{"formula": "GeSiC", "sg": "Cm, #8", "xc": "DFT-PBEsol", "remark": "without LO-TO splitting", "highest phonon wavenumber at q = 0 (without LO–TO splitting) [1/cm]": 970}
{"formula": "CaPdNiP2", "sg": "I-4m2, #119", "xc": "DFT-r2SCAN", "density of states within about 0.2 eV of the Fermi energy [states/eV per atom]": 0.413, "intraband plasma frequency ω_p (isotropic average) [eV]": 4.809, "free-carrier plasma energy in the ab plane [eV]": 4.298, "Drude plasma energy ħω_p along the c axis [eV]": 5.695, "⟨ρλ⟩ (orientational average) [10⁻¹⁶ Ω m²]": 12.41, "(ρλ)_ab [10⁻¹⁶ Ω m²]": 14.80}
{"formula": "AgAlSnSe4", "sg": "I-4, #82", "xc": "MACE-MPA-0 (machine-learned potential)", "V/N [Å^3/atom]": 28.1}
{"formula": "Ni2PdInSn2", "sg": "Imma, #74", "xc": "PET-OMat-S (machine-learned potential)", "Voigt–Reuss–Hill shear modulus [GPa]": 40.62, "polycrystalline Young's modulus (Hill) [GPa]": 108.2, "maximum zone-centre vibrational frequency of the computational cell [1/cm]": 235.3, "ΔE_mix vs. P6/mmm Ni3InSn2 and P6/mmm Pd3InSn2 [meV atom⁻¹]": 25.31, "ν (Hill average)": 0.333, "longitudinal wave speed c_L in a polycrystal [km/s]": 4.361}
{"formula": "TiNb2Mo3", "sg": "Cmmm, #65", "xc": "DFT-PBEsol", "wavenumber of the lowest-lying optical phonon at the Brillouin zone centre (negative if imaginary) [1/cm]": 64.29, "electron-phonon mass enhancement parameter λ": 0.585, "electron mean free path λ (300 K) [nm]": 6.807}
{"formula": "ordered Ga0.25Al0.75", "sg": "C2/m, #12", "xc": "DFT-r2SCAN", "E_f [eV atom⁻¹]": 0.05}
{"formula": "AlAsSiS", "sg": "P3m1, #156", "xc": "DFT (LDA)", "remark": "doubtful: it includes the strain energy of another functional's geometry", "E_f [eV atom⁻¹]": -0.53}
{"formula": "Al2TeSBr2", "sg": "P-1", "xc": "SCAN+rVV10", "electron effective mass m* [m0]": 0.47}